First-principles data

Fe4 Mo1 Pt5 (space group P4/mmm, #123) was studied in r2SCAN with spin–orbit coupling, where its magnetic anisotropy energy density equals 7.72 MJ/m³ and its magnetocrystalline anisotropy energy equals 1.7 meV per magnetic atom.
Aluminum incorporated on the hafnium sublattice in B6 Ca1 Hf1 O18 Sr6 (space group R-3, #148) (at the chemical potential limit most favorable to the defect) was studied in r2SCAN with HSE06 band edges (remark: further charges may be stable), where its energy of defect formation with the Fermi level at the gap centre equals -1.18 eV.
Within DFT-r2SCAN, CuAlSeS (space group Cc) is found to have a hole polaron effective mass of 0.94 m₀.
Within r2SCAN with spin–orbit coupling, FeCu (space group Cmme) is found to have a magnetic anisotropy energy density of 0.16 MJ/m³ and a magnetocrystalline anisotropy energy of 0.024 meV per magnetic atom.
Within DFT-r2SCAN, Au1 Hf1 N1 Zr2 (space group P4/mmm, #123) is found to have an EFG Vzz (Au) of -3.70 ×10²¹ V/m², an Au-site field-gradient asymmetry parameter of 0.00, a magnitude of the Au quadrupole coupling constant of 49.0 MHz and a maximum gold nuclear quadrupole resonance (NQR) frequency of 24.5 MHz.
Within r2SCAN+U, MgCoFeO4 (space group P4122) is found to have a spacing between the uppermost valence band and the next one of like spin of 0.00 eV.
Gd on Ta's site in B-Ta2O5 (space group C2/c) (in the growth that favours it most) was studied in r2SCAN with HSE06 band edges (remark: further charges may be stable), where its energy of defect formation with the Fermi level at the gap centre equals 2.63 eV.
Sb on Sn's site in α-SnSe (space group Pnma) (in the growth that favours it most) was studied in r2SCAN+rVV10 with HSE06 band edges (remark: further charges may be stable), where its ΔEf(q = -1) with the Fermi energy at the VBM equals 1.98 eV.
Dilute carbon incorporated on the silicon sublattice in tetragonal diplatinum silicide was studied in DFT-r2SCAN, where its solution energy referenced to the solute chemical potential at saturation equals 3.51 eV and its volume change of the host lattice equals -2.7 Å³ per solute atom.
Free holes in I1 O6 Rb1 Sn1 (space group P6322, #182) was studied in r2SCAN with spin–orbit coupling (remark: The holes are so heavy that they may hop rather than move in bands, which the calculation assumes), where its largest ratio of power factor to scattering time at 300 K equals 5.6 ×10¹⁰ W/(m K² s), its largest ratio of power factor to scattering time at 600 K equals 5.1 ×10¹⁰ W/(m K² s) and its largest ratio of power factor to scattering time at 900 K equals 4.4 ×10¹⁰ W/(m K² s).
Within DFT-r2SCAN, CdSO4·H2O (space group P21/c, #14) (at T = 300 K) is found to have a Γ_4ph as a percentage of Γ_total for heat-carrying phonons of 10 and a coherences' conductivity κC as a percentage of total lattice thermal conductivity of 19.
Within r2SCAN with spin–orbit coupling, Cr1 Ir1 Pt1 V1 (space group Pmmm, #47) is found to have a magnetic anisotropy energy density of 0.57 MJ/m³, a magnetocrystalline anisotropy energy of 0.099 meV per magnetic atom, a μ₀H_a of 4.6 T, a κ (magnetic hardness) of 2.70 and a theoretical (BH)_max of 20 kJ/m³.
Al1 Ni2 Pt1 (space group I-4m2, #119) was studied in DFT-r2SCAN, where its EFG Vzz (Pt) equals 8.41 ×10²¹ V/m² and its Pt-site field-gradient asymmetry parameter equals 0.00.
Au1 La2 Sn8 (space group P4/mmm, #123) was studied in DFT-r2SCAN, where its EFG Vzz (Au) equals 3.20 ×10²¹ V/m² and its Au-site field-gradient asymmetry parameter equals 0.00.
Within r2SCAN with HSE06 band edges, a native nitrogen interstitial in alpha-NaFeO2-type SrHfN2 (space group R-3m, #166) (remark: further charges may be stable) is found to have a (3+/2+) CTL above the VBM of 0.11 eV and a (+/-) CTL below the CBM of 0.34 eV.
Within DFT-r2SCAN, the Mössbauer hyperfine parameters of 193Ir in Co2 Cu1 Hf4 Ir1 (space group R-3m, #166) is found to have a QS(Ir) of -0.24 mm/s, an EFG Vzz (Ir) of -1.54 ×10²¹ V/m² and an Ir-site field-gradient asymmetry parameter of 0.00.